r2SCAN meta-GGA run on AlOI (space group Pmmn) finished: r2SCAN high-frequency relative permittivity = 4.18
r2SCAN meta-GGA run on Fr2NaAlI6 (space group Fm-3m) finished: r2SCAN high-frequency relative permittivity = 3.73
r2SCAN meta-GGA run on Pb₂HgO₂I₂ (space group C2/m) finished: r2SCAN high-frequency relative permittivity = 6.39
r2SCAN meta-GGA run on Ba₂LaTaO₆ (space group C2/m) finished: r2SCAN high-frequency relative permittivity = 4.31
r2SCAN meta-GGA run on CsAgF6 (space group R-3) finished: r2SCAN high-frequency relative permittivity = 2.82
r2SCAN meta-GGA run on PbGa₂Te₄ (space group I4̄) finished: r2SCAN high-frequency relative permittivity = 11.15
r2SCAN meta-GGA run on ordered Na₀.₅Li₀.₅NbN₂ (space group R3̄m) finished: r2SCAN high-frequency relative permittivity = 9.60
r2SCAN meta-GGA run on PbFCl-type BiOBr finished: r2SCAN high-frequency relative permittivity = 6.04
r2SCAN meta-GGA run on Na₂SrSnS₄ (space group Fmm2) finished: r2SCAN high-frequency relative permittivity = 4.66
r2SCAN meta-GGA run on Zn₂(NH₂)F₃ (space group C2) finished: r2SCAN high-frequency relative permittivity = 2.70
r2SCAN meta-GGA run on sulvanite-type Cu₃NbS₄ finished: r2SCAN high-frequency relative permittivity = 5.80
r2SCAN meta-GGA run on BaAg2GeS4 (space group I-42m) finished: r2SCAN high-frequency relative permittivity = 6.10
r2SCAN meta-GGA run on ZrIrBi (space group F4̄3m) finished: r2SCAN high-frequency relative permittivity = 18.33
r2SCAN meta-GGA run on KLi2SbS4 (space group I-42m) finished: r2SCAN high-frequency relative permittivity = 4.12
r2SCAN meta-GGA run on Cd(OH)Br (space group R3m) finished: r2SCAN high-frequency relative permittivity = 3.83
r2SCAN meta-GGA run on HgAlS₂ (space group P1̄) finished: r2SCAN high-frequency relative permittivity = 6.04
r2SCAN meta-GGA run on NiSiSe (space group Pca2₁) finished: r2SCAN high-frequency relative permittivity = 23.85
r2SCAN meta-GGA run on MgSnSb₂Br₄ (space group P3m1) finished: r2SCAN high-frequency relative permittivity = 6.49
r2SCAN meta-GGA run on CsB₃O₅ (space group P4₁) finished: r2SCAN high-frequency relative permittivity = 2.26
r2SCAN meta-GGA run on In₂HfCl₆ (space group P3̄m1) finished: r2SCAN high-frequency relative permittivity = 4.07
r2SCAN meta-GGA run on CaZnPF (space group P4/nmm) finished: r2SCAN high-frequency relative permittivity = 6.57
r2SCAN meta-GGA run on BaHgSbH (space group P3m1) finished: r2SCAN high-frequency relative permittivity = 15.74
r2SCAN meta-GGA run on CsLaS2 (space group R-3m) finished: r2SCAN high-frequency relative permittivity = 4.44
r2SCAN meta-GGA run on ZnGa₂TiN₄ (space group Pmn2₁) finished: r2SCAN high-frequency relative permittivity = 6.26